| Formula | Case | Method | Remark | Result |
|---|---|---|---|---|
| Cl-covered diamond(100) at 2.0 Cl atoms/nm², starting from the clean (2×1) symmetric-dimer surface | A = 1.01 nm² per surface cell | r2SCAN+rVV10 | r2SCAN+rVV10's magnetism here may be an artefact | average Bader charge, before surface modification, on surface C atoms that receive 1 added Cl -0.04 e; mean Bader charge of surface C bonded to 1 added Cl, after modification 0.15 e; average initial length of the C–C back bonds left unbroken by the modification, for surface C atoms that bond to 1 added Cl 1.469 Å; mean bond distance from surface C carrying 1 added Cl to its back-bonded C neighbours, intact bonds, after modification 1.569 Å |
| O-covered Au(111) at a coverage of 27.5 O atoms/nm², starting from the clean surface | A = 0.87 nm² per surface cell | r2SCAN+rVV10 | a rebuilt layer, which a real surface needn't reach | average Bader charge, before surface modification, on surface Au atoms that receive 4 added O -0.03 e; mean Bader charge of surface Au bonded to 4 added O, after modification 1.14 e; average initial length of the Au–Au back bonds left unbroken by the modification, for surface Au atoms that bond to 4 added O 2.904 Å; mean bond distance from surface Au carrying 4 added O to its back-bonded Au neighbours, intact bonds, after modification 3.236 Å |
| I-covered Rh(111) at a coverage of 5.4 I atoms/nm², starting from the clean surface | A = 0.75 nm² per surface cell | r2SCAN+rVV10 | r2SCAN+rVV10's magnetism here may be an artefact | average Bader charge, before surface modification, on surface Rh atoms that receive 1 added I -0.05 e; mean Bader charge of surface Rh bonded to 1 added I, after modification 0.01 e; average initial length of the Rh–Rh back bonds left unbroken by the modification, for surface Rh atoms that bond to 1 added I 2.668 Å; mean bond distance from surface Rh carrying 1 added I to its back-bonded Rh neighbours, intact bonds, after modification 2.670 Å |
| initially pristine MgO (100), with 2.8 O per nm² replaced by S | A = 1.41 nm² per surface cell | r2SCAN+rVV10 | - | average Bader charge, before surface modification, on surface Mg atoms that receive 1 added S 1.74 e; mean Bader charge of surface Mg bonded to 1 added S, after modification 1.73 e; average initial length of the Mg–O back bonds left unbroken by the modification, for surface Mg atoms that bond to 1 added S 2.094 Å; average length of the unbroken Mg–O back bonds after surface modification, for surface Mg atoms with 1 added S attached 2.089 Å |
| Cl-covered Co(0001) at a coverage of 6.3 Cl atoms/nm², starting from the clean surface | A = 0.63 nm² per surface cell | r2SCAN+rVV10 | - | average Bader charge, before surface modification, on surface Co atoms that receive 1 added Cl -0.02 e; mean Bader charge of surface Co bonded to 1 added Cl, after modification 0.16 e; average initial length of the Co–Co back bonds left unbroken by the modification, for surface Co atoms that bond to 1 added Cl 2.442 Å; mean bond distance from surface Co carrying 1 added Cl to its back-bonded Co neighbours, intact bonds, after modification 2.447 Å |
| initially bare GaN(10-10), after adsorbing 6.1 Cl per nm² | 0.99 nm² cell | r2SCAN+rVV10 | a rebuilt layer, which a real surface needn't reach | average Bader charge, before surface modification, on surface Ga atoms that receive 1 added Cl 1.60 e; mean Bader charge of surface Ga bonded to 1 added Cl, after modification 1.65 e; average initial length of the Ga–N back bonds left unbroken by the modification, for surface Ga atoms that bond to 1 added Cl 1.895 Å; average length of the unbroken Ga–N back bonds after surface modification, for surface Ga atoms with 1 added Cl attached 1.929 Å |
| 4H-SiC(000-1) with each top C singly capped by H, 12.2 H per nm² of which are replaced by F | A = 0.98 nm² per surface cell | r2SCAN+rVV10 | a rebuilt layer, which a real surface needn't reach; on the hexagonally stacked one of this polytype's two terraces | average Bader charge, before surface modification, on surface Si atoms that receive 1 added F 2.91 e; mean Bader charge of surface Si bonded to 1 added F, after modification 3.03 e; average initial length of the Si–C back bonds left unbroken by the modification, for surface Si atoms that bond to 1 added F 1.873 Å; average length of the unbroken Si–C back bonds after surface modification, for surface Si atoms with 1 added F attached 1.879 Å |
| AlN(0001) after 2.0 HF per nm² adsorb on a surface having three Al–NH2 and one Al–NH3 per four top-layer Al atoms | A = 1.00 nm² per surface cell | r2SCAN+rVV10 | the polar slab has an unscreened field | ⟨q_Bader⟩ before modification, lifted surface N bonded to 1 added H -1.51 e; average Bader charge after modification on lifted surface N bonded to 1 added H -1.11 e |
| F/HfN(100) with 9.8 F atoms nm⁻² adsorbed on the originally clean surface | A = 0.81 nm² per surface cell | r2SCAN+rVV10 | a rebuilt layer, which a real surface needn't reach; r2SCAN+rVV10's magnetism here may be an artefact | ⟨q_Bader⟩ before modification, lifted surface Hf bonded to 5 added F 2.04 e; average Bader charge after modification on lifted surface Hf bonded to 5 added F 2.83 e |
| rearranged form of amorphous Si3N4 with F and NH, after adsorbing 6.9 HF per nm² | A = 1.16 nm² per surface cell | r2SCAN+rVV10 | a rebuilt layer, which a real surface needn't reach; one patch of a glass that a learned potential made | average Bader charge, before surface modification, on surface N atoms that receive 1 added H -2.31 e; mean Bader charge of surface N bonded to 1 added H, after modification -1.87 e; average initial length of the N–Si back bonds left unbroken by the modification, for surface N atoms that bond to 1 added H 1.745 Å; average length of the unbroken N–Si back bonds after surface modification, for surface N atoms with 1 added H attached 1.706 Å |
| SrO-terminated, hydroxylated and reconstructed tetragonal SrTiO3(001) surface with two-Sr-bridging OH and lattice OH, after uptake of 6.6 HCl per nm² | A = 1.21 nm² per surface cell | r2SCAN+rVV10 | a rebuilt layer, which a real surface needn't reach | average Bader charge, before surface modification, on surface O atoms that receive 1 added H -1.29 e; mean Bader charge of surface O bonded to 1 added H, after modification -1.31 e; mean length of the intact back bonds to Sr, Ti before the modification (surface O bonded to 1 H of the added atoms) 2.292 Å; mean length of the intact back bonds to Sr, Ti after the modification (surface O bonded to 1 H of the added atoms) 2.385 Å |
| F adsorbed on clean Si(100)-p(2×2) with tilted dimers, 13.5 atoms/nm² | A = 1.18 nm² per surface cell | r2SCAN+rVV10 | a rebuilt layer, which a real surface needn't reach | average Bader charge, before surface modification, on surface Si atoms that receive 2 added F 0.10 e; mean Bader charge of surface Si bonded to 2 added F, after modification 1.56 e; average initial length of the Si–Si back bonds left unbroken by the modification, for surface Si atoms that bond to 2 added F 2.367 Å; mean bond distance from surface Si carrying 2 added F to its back-bonded Si neighbours, intact bonds, after modification 2.335 Å |
| initially clean amorphous InGaZnO4 with 7.7 O atoms per nm² replaced by S | A = 1.16 nm² per surface cell | r2SCAN+rVV10 | a rebuilt layer, which a real surface needn't reach; one patch of a glass that a learned potential made; the slab may be too thin | ⟨q_Bader⟩ before modification, lifted surface Ga bonded to 2 added S 1.89 e; average Bader charge after modification on lifted surface Ga bonded to 2 added S 1.44 e; average length of the intact Ga–O back bonds before surface modification (lifted surface Ga bonded to 2 added S) 1.923 Å; Ga–O bond length following modification, averaged over the intact back bonds of raised surface Ga bonded to 2 added S 1.789 Å |
| Br-covered Pd(111) at a coverage of 1.3 Br atoms/nm², starting from the clean surface | A = 0.79 nm² per surface cell | r2SCAN+rVV10 | its electronic state is in doubt; r2SCAN+rVV10's magnetism here may be an artefact | average Bader charge, before surface modification, on surface Pd atoms that receive 1 added Br -0.04 e; mean Bader charge of surface Pd bonded to 1 added Br, after modification 0.05 e; average initial length of the Pd–Pd back bonds left unbroken by the modification, for surface Pd atoms that bond to 1 added Br 2.754 Å; mean bond distance from surface Pd carrying 1 added Br to its back-bonded Pd neighbours, intact bonds, after modification 2.775 Å |
| HCl-dosed-and-adsorbed Ge(100)(2×1)-H (one H atop each dimer atom, 4.7 HCl taken up per nm²) | A = 1.28 nm² per surface cell | r2SCAN+rVV10 | a rebuilt layer, which a real surface needn't reach | ⟨q_Bader⟩ before modification, lifted surface Ge bonded to 2 added Cl 0.31 e; average Bader charge after modification on lifted surface Ge bonded to 2 added Cl 1.27 e; Ge–Ge distance prior to modification, averaged over the intact back bonds of a lifted surface Ge that ends up bound to 2 added Cl 2.495 Å; mean Ge–Ge back-bond length after modification (intact bonds, lifted surface Ge bound to 2 added Cl) 2.417 Å |
| initially pristine α-Al2O3(0001) after substitution of 2 Br for each of 2.9 O atoms per nm² | A = 1.37 nm² per surface cell | r2SCAN+rVV10 | a rebuilt layer, which a real surface needn't reach | ⟨q_Bader⟩ before modification, lifted surface Al bonded to 2 added Br 2.60 e; average Bader charge after modification on lifted surface Al bonded to 2 added Br 2.49 e |
| reconstructed clean C54-TiSi2(001) after adsorption of 15.3 N per nm² | A = 1.57 nm² per surface cell | r2SCAN+rVV10 | a rebuilt layer, which a real surface needn't reach | average Bader charge, before surface modification, on surface Ti atoms that receive 1 added N 1.27 e; mean Bader charge of surface Ti bonded to 1 added N, after modification 1.39 e; mean back-bond length before the modification step for surface titanium that takes up 1 added N (only bonds to silicon and titanium that remain intact) 2.702 Å; mean bond distance ⟨r⟩ after surface treatment for the surviving backbonds to Si and Ti of a surface Ti atom with 1 newly attached N 2.734 Å |
| (0001) surface of α-quartz SiO2 at 9.7 F nm⁻², after substitution of 4.2 O nm⁻² by 2 F apiece | A = 1.44 nm² per surface cell | r2SCAN+rVV10 | - | average Bader charge, before surface modification, on surface Si atoms that receive 1 added F 3.37 e; mean Bader charge of surface Si bonded to 1 added F, after modification 3.39 e; average initial length of the Si–O back bonds left unbroken by the modification, for surface Si atoms that bond to 1 added F 1.610 Å; average length of the unbroken Si–O back bonds after surface modification, for surface Si atoms with 1 added F attached 1.601 Å |
| O/GaAs(110) with 26.6 O atoms nm⁻² adsorbed on the originally clean surface | A = 1.35 nm² per surface cell | r2SCAN+rVV10 | a rebuilt layer, which a real surface needn't reach | average Bader charge, before surface modification, on surface As atoms that receive 3 added O -0.71 e; mean Bader charge of surface As bonded to 3 added O, after modification 1.79 e |
| originally bare ZrN(100) in which 4.8 N per nm² were replaced by 3 F apiece | A = 0.84 nm² per surface cell | r2SCAN+rVV10 | a rebuilt layer, which a real surface needn't reach; its electronic state is in doubt | ⟨q_Bader⟩ before modification, lifted surface Zr bonded to 5 added F 1.99 e; average Bader charge after modification on lifted surface Zr bonded to 5 added F 2.69 e; average length of the intact Zr–N back bonds before surface modification (lifted surface Zr bonded to 5 added F) 2.294 Å; Zr–N bond length following modification, averaged over the intact back bonds of raised surface Zr bonded to 5 added F 2.214 Å |
| Cl/In0.5Ga0.5As(110) with 16.5 Cl atoms nm⁻² adsorbed on the originally clean surface | A = 1.46 nm² per surface cell | r2SCAN+rVV10 | a rebuilt layer, which a real surface needn't reach; the alloy is an ordered stand-in | average Bader charge, before surface modification, on surface Ga atoms that receive 1 added Cl 0.73 e; mean Bader charge of surface Ga bonded to 1 added Cl, after modification 0.90 e; average initial length of the Ga–As back bonds left unbroken by the modification, for surface Ga atoms that bond to 1 added Cl 2.478 Å; average length of the unbroken Ga–As back bonds after surface modification, for surface Ga atoms with 1 added Cl attached 2.425 Å |
| initially bare Si0.5Ge0.5(100), with buckled dimers (p(2×2)), after adsorbing 6.5 O per nm² | 1.23 nm² cell | r2SCAN+rVV10 | a rebuilt layer, which a real surface needn't reach; one random arrangement of the alloy | ⟨q_Bader⟩ before modification, lifted surface Ge bonded to 2 added O 0.02 e; average Bader charge after modification on lifted surface Ge bonded to 2 added O 1.35 e |